Computed values

An O atom (bonded to 1 Ga and 3 Zn; 2.91 Å from the defect) at interstitial H (charge -1; as a hydroxyl; nearest metals Zn at 2.2 Å, Ga at 2.2 Å, Ga at 2.6 Å, Zn at 2.8 Å and In at 3.1 Å) in amorphous InGaZnO4 was studied in HSE06 on r2SCAN geometries (remark: such values missed their lab check; a learned potential made the glass; metals trap two of the electrons, and in HSE06 such forms are almost never as stable as charge +1; includes a lasting rearrangement of the glass), where its nuclear quadrupole coupling constant C_Q of ¹⁷O equals -2.04 MHz.
An O atom (neighbours Zn at 1.93 Å (which has 4 O), Zn at 2.05 Å (4 O), In at 2.07 Å (4 O), Zn at 2.39 Å (5 O); 2.74 Å from the defect) at interstitial H (charge 0; as H on metal; nearest metals In at 2.2 Å, Ga at 2.7 Å, Ga at 2.9 Å, Zn at 3.0 Å and Zn at 3.0 Å) in amorphous In-Ga-Zn oxide (In:Ga:Zn = 1:3:2) was studied in HSE06 on r2SCAN geometries (remark: a learned potential made the glass; this form is never the stable one in HSE06), where its site-projected s spin magnetisation (PAW sphere) equals 0.001 electrons and its on-site p spin magnetisation within the PAW radius equals 0.062 electrons.
A Ga atom (neighbours O at 1.85, 1.86 and 1.91 Å; nearest metal Zn at 3.07 Å; 1.67 Å from the defect) with the most spin in its sphere at an O vacancy (charge +1; the missing O was bonded to 1 Ga and 2 Zn; nearest metals Ga at 1.7 Å, Zn at 2.0 Å, Zn at 2.1 Å, Zn at 3.0 Å and Ga at 3.5 Å) in amorphous phase of In-Ga-Zn-O with 2:1:3 cation stoichiometry was studied in HSE06 on r2SCAN geometries (remark: a learned potential made the glass; this form is never the stable one in HSE06), where its site-projected s spin magnetisation (PAW sphere) equals 0.107 electrons, its on-site p spin magnetisation within the PAW radius equals 0.110 electrons and its nd↑ − nd↓ in the atom's PAW sphere equals 0.006 electrons.
Within PBEsol on r2SCAN+rVV10 geometries, a rutile TiO2/SnO2 (100) superlattice (2 and 1 cation planes in turn, stress-free, space group Pnn2, the ideal rutile cell's axes) (remark: not checked against measurements; the rutile cell can't hold a distortion that may lower it) is found to have a mean Born dynamical charge of oxygen in the a direction of -2.67 e, a mean Born charge of oxygen in the b direction of -2.73 e and a mean Z*cc(O) of -3.18 e.
Within LAK + Landauer transport, the Sc-rich anti-phase boundary on the (2 1 0) plane with translation vector 1/2[1 -1 1] in ScAl (CsCl structure) (remark: the same calculation in r2SCAN missed its lab check on pure metals' clean boundaries; without spin, though a magnetic state lies lower) is found to have a resistance-area product of 2.95 fΩ m², a mean probability of electron backscattering at the interface of 52.5 % and a Landauer conductance per unit area of 0.1781 ×10¹⁵ S/m².
F on O's site in a stack of orthorhombic Hf0.5Zr0.5O2 between W(001) electrodes with 6.0 more O per nm² (distance to the outermost electrode plane 2.4 Å, interface 1, neighbours: 1 W, 2 Zr, sheet density 7.5×10¹³ cm⁻²) was studied in HSE06 (remark: one site in one model; only its sign was checked against measurements), where its electron barrier shift (positive for an increase in effective work function) equals -0.10 eV.
Within HSE06-D3//r2SCAN+rVV10, EtOH adsorbed on chlorinated monoclinic HfO2(-111), with 2.3 terminal Cl and 6.9 bridging Cl per nm² (adsorbed as the whole molecule, 0.76 per square nanometre) (remark: not checked against measurements) is found to have an adsorption energy, negative when adsorption is favourable of -0.58 eV.
Within r2SCAN, interstitial C in zinc-blende SiGe (F-43m) (an ordered alloy, in its lowest form at each charge) (remark: not checked against measurements) is found to have an algebraically smallest eigenvalue of Pij, the elastic dipole tensor, in the +1 charge state with EF at the valence-band edge (positive if the crystal expands) of -4.0 eV, an intermediate principal value of the force dipole tensor (elastic dipole, positive for dilation of the crystal) in the +1 charge state, EF at the valence band top of 6.8 eV and a largest principal value of the elastic dipole tensor in charge state +1 with the Fermi level at the VBM (positive for lattice expansion) of 14.8 eV.
The removal of one surface atom as SiBr2(g) on Si(100)-p(2×2) + 1.7 HBr/nm², adsorbed on the bare buckled-dimer surface (surface unit cell of 1.18 nm²) was studied in rev-vdW-DF2//r2SCAN+rVV10 (remark: not checked against measurements; an upper bound), where its E_rem, lowest value among the sites found, any ligands sourced from the surface equals 5.24 eV.
Within r2SCAN-D4/SMD//B3LYP-D4 with 12 explicit outer waters, the reaction [Ru(H2O)6]²⁺ + C3H3N2⁻ ⇌ [Ru(C3H4N2)(OH)(H2O)4]⁺ + H2O in aqueous solution (ligand, in any protonation state: pyrazole) (remark: the same calculation in ωB97M-V/SMD missed its lab check; the method's mean absolute error on like measurements is 1.9 log units; a structure keeps a stray imaginary mode) is found to have a log10 of the stability constant at 25 °C of 17.4.
Within LAK on r2SCAN geometries, a Zn atom (bonded to 4 O at 1.91 to 1.98 Å) in amorphous InZnO_x (In/Zn = 2/1) (pristine, quenched model 2) (remark: such values missed their lab check; a learned potential made the glass) is found to have a ⁶⁷Zn NMR quadrupolar coupling parameter C_Q of 13.2 MHz.
the gas-phase dissociative electron attachment e⁻ + IrCp(NMe3) → Ir(NMe3) + Cp⁻ was studied in B2GP-PLYP-D3(BJ)//ωB97X-D3(BJ) (remark: not checked against measurements; spin-contaminated), where its thermodynamic energy threshold E_thr at 0 K equals 1.81 eV.
gaseous CuCl2⁺ (rearranged, cation of: copper dichloride) was studied in ωB97M-V//ωB97X-D3(BJ), where its ground state multiplicity M equals 1.
A neutral S atom on C's site in H-terminated 4H-SiC(000-1) (0.98 nm² surface cell) was studied in HSE06-D3(BJ)//r2SCAN+rVV10 (remark: its k-points omit Γ, so the gap may be too wide; the dopant has lost some of that site's bonds), where its computed gap of the thin slab with its surface states (with S in the top atomic layer) equals 3.13 eV, its highest occupied level of the slab (with S in the top atomic layer, relative to vacuum) equals -4.83 eV and its lowest unoccupied level of the slab (with S in the top atomic layer, relative to vacuum) equals -1.69 eV.
An ordered monolayer of the thiol C2H6S (R-SH → RS* + ½ H2, R = ethyl) on bare (0001)-oriented cobalt surface (4.76 molecules/nm², 1 per cell) was studied in BEEF-vdW on rev-vdW-DF2 geometries (remark: not checked against measurements), where its monolayer formation energy per molecule from the uncoated substrate and the vapor (negative values favorable) equals -1.27 eV and its bare-surface work function Φ0 equals 5.14 eV.
Within ωB97M-V/SMD//B3LYP-D4, the aqueous reaction H2O2 + SiH(SiH3)3 → H2O + SiH(SiH3)2(OSiH3) (undissociated molecules at 1 mol/L in pure water, no explicit solvent) (remark: checked against only a few measurements) is found to have a Gibbs free energy change for the reaction at 25 °C of -477.9 kJ/mol and a ΔE_rxn (electronic) of -492.1 kJ/mol.
Within B3LYP-D4/C-PCM, the second transition state in the aqueous cleavage of the Si-O bond of Si(OH)3-OH by HO2⁻ (keeping its O-O bond) (3 further explicit waters, etchant at 1 mol/L, associative path; at this point: Si-O breaks and H transfer) is found to have a silicon–oxygen separation along the bond to the leaving group of 2.008 Å and an unsigned wavenumber of the imaginary mode of 181 1/cm.
AlMe3 adsorbed on fluorinated bixbyite In2O3(111), with 3.4 bridging F per nm² (coverage 0.56 per nm², intact) was studied in RPBE-D3//r2SCAN+rVV10 (remark: not checked against measurements; counts from the monomer, though the vapour can be largely dimers; at best metastable, as a reacted form is lower in r2SCAN+rVV10), where its adsorption energy, negative when adsorption is favourable equals -1.41 eV.
A C atom (bonded to H and 2 C, and to Rh of the surface; one of 2 alike) of intact adsorbed pyrrole on bare (111)-oriented rhodium surface (θ = 1.01 nm⁻²) was studied in r2SCAN ΔSCF on r2SCAN+rVV10 geometries (remark: not checked against measurements), where its core-level C 1s binding-energy shift (relative to C bonded to H and 2 C in gaseous pyrrole, after adding the adsorbate-free surface's work function) equals -0.27 eV, its initial-state part of the C 1s shift (relative to C bonded to H and 2 C in gaseous pyrrole, after adding the adsorbate-free surface's work function) equals 2.81 eV and its final-state (screening) part of the C 1s shift (relative to C bonded to H and 2 C in gaseous pyrrole, after adding the adsorbate-free surface's work function) equals -3.08 eV.
Within HSE06 on r2SCAN geometries, ZnO (space group P63mc) doped with 1.2×10²¹ cm⁻³ La (2.78% of the Zn sublattice) (periodic neutral impurities, r2SCAN lattice of the undoped host, spin-orbit coupling neglected) (remark: this method missed its lab check) is found to have a computed band-gap change ΔEg for jellium electron doping of the pure host to the same carrier concentration of -0.136 eV, a blue shift of the absorption edge of the undoped host at the same electron concentration in jellium of 1.223 eV, an optical effective mass for the same electron doping modelled by a uniform neutralising background instead of dopants of 0.437 m_0 and an unscreened ħω_p (undoped host, same electron count, jellium background) of 1.93 eV.
Within r2SCAN-D4//ωB97X-D3(BJ), gaseous CoF2(OH) (name: difluoro(hydroxo)cobalt) (remark: not checked against measurements; a ground state's spin is unsure) is found to have an adiabatic ionisation energy of 11.34 eV.
Mo(CH2CHCH2)4* dissociation into Mo(CH2CHCH2)3* and CH2CHCH2* on Mo(110) was studied in r2SCAN+rVV10//rev-vdW-DF2 (remark: this method puts whole depositions too far uphill), where its ΔE_rxn (species adsorbed separately) equals -4.62 eV.
Within LDA, perovskite CaTiO3 with 2 Ta for Ti and 1 Ca vacancy in 8 formula units (lowest arrangement found, stress-free, space group P1, pseudocubic axes a ≤ b ≤ c) (remark: the same calculation in PBEsol on the r2SCAN+rVV10 structure missed its lab check) is found to have an ion-clamped dielectric constant in the a direction of 5.97, an ε^∞_bb of 5.88 and an ε∞ along c of 5.88.
A N-site vacancy adjacent to an Al-for-Si substitution in Si2N2O (Cmc21) (charge -1, spin 1/2, about C1 symmetry, nucleus: O with 2 Si at 1.62 to 1.65 Å, 3.69 Å from the atom with the most spin) was studied in HSE06, where its spin-up minus spin-down p occupation in the atom's PAW sphere equals 0.011 electrons.
the gas-phase reaction BiH2(SMe) → BiH + MeSH was studied in ωB97M-V//PBE0-D3(BJ) (remark: not checked against measurements; spin-orbit coupling is treated only roughly), where its reaction enthalpy change, ΔH_rxn (298 K) equals 48.5 kJ/mol, its ΔG (298 K, 1 bar) equals 9 kJ/mol, its ΔG (500 K, 1 bar) equals -18 kJ/mol and its ΔG (700 K, 1 bar) equals -44 kJ/mol.
Ru(C2H4)Cl(CO)3(a) → RuCl(CO)3(a) + C2H4(a) at the Al-terminated RuAl(100) surface was studied in harmonic transition-state theory on r2SCAN+rVV10//rev-vdW-DF2 (remark: the same calculation in rev-vdW-DF2 missed its lab check on barriers; further bonds break past the saddle), where its 200 °C forward rate constant, log10(k/s⁻¹) equals 4.6, its 300 °C forward rate constant, log10(k/s⁻¹) equals 6.3, its 400 °C forward rate constant, log10(k/s⁻¹) equals 7.5 and its log10(k_rev/s⁻¹) at 300 °C, per site at unit coverages equals -0.3.
CH2NH(a) → CH2(a) + NH(a) at the Al-terminated Al3Ti(110) surface was studied in rev-vdW-DF2 (remark: this method missed its lab check), where its energy barrier for the surface reaction from the adsorbed initial state equals 0.97 eV and its saddle-point energy with respect to the gaseous reactant equals -0.62 eV.
Within RPBE//r2SCAN+rVV10, the reaction RuO4 → RuO3* + O* on bare (010) surface plane of NiSi (Pnma indexing, shortest cell edge along b) (1.13 nm² surface unit cell) (remark: not checked against measurements; a structure isn't fully relaxed; other bonds change too; the slab has a lower form) is found to have a reaction energy to the adsorbed products relative to the separated reactants (annealed surface) of -6.53 eV.
The reaction MoOF4 → MoF4* + O* at a full inhibitor layer of aniline (bound by aniline → C6H6N* + ½ H2; 2.0 per nm²), less one molecule per cell, on W (110), bare (1.48 nm² surface unit cell) was studied in optB88-vdW//r2SCAN+rVV10 (remark: not checked against measurements), where its TS energy relative to separated reactants equals -4.29 eV, its shift of the transition-state energy by the inhibitor, inhibited less uninhibited surface, each at its best site equals -0.66 eV and its final-state energy with products adsorbed, relative to reactants at infinite separation equals -4.84 eV.
Within HSE06 on r2SCAN+rVV10 geometries, α-PbO2-type TiO2 with 1 Ba for Ti and 2 F for O in 16 formula units (lowest arrangement found, stress-free, space group P1) (remark: not checked against measurements; the α-PbO2-type cell is partly reconstructed; the α-PbO2-type cell's phonons weren't tested) is found to have a computed energy gap of 4.07 eV.
Ge dangling bond back-bonded to two Ge and one O near the Al2O3/Ge(001) interface (0.9 Å into the Ge from interface 1, the upper (001) face of Ge against Al2O3, total charge 0, reaction: Ge• + H2 → Ge-H + H) was studied in HISS (remark: one path at one site in one model; the released atom ends up bonded, not free; not checked against measurements), where its ETS − EIS equals 0.83 eV.
Within r2SCAN, a Ga atom (bonded to 6 O; 3.52 Å from the defect) at interstitial H (charge -1; as H on metal; nearest metals Ga at 1.6 Å, In at 2.5 Å, Ga at 3.0 Å, Ga at 3.2 Å and Ga at 3.5 Å) in amorphous InGaO_x (In/Ga = 1/5) (remark: such values missed their lab check; a learned potential made the glass; usually not the lowest form at this charge) is found to have a ⁷¹Ga quadrupolar coupling constant C_Q of -12.7 MHz and an asymmetry parameter of the nuclear quadrupole interaction of 0.80.